First-principles data

r2SCAN run on LiScSn₂ (P4/mmm) finished: electrical resistivity at 300 K = 22.6 μΩ-cm
PBEsol run on Mg₃PdPt₂ (P4/mmm) finished: electrical resistivity at 300 K = 2.8 μΩ-cm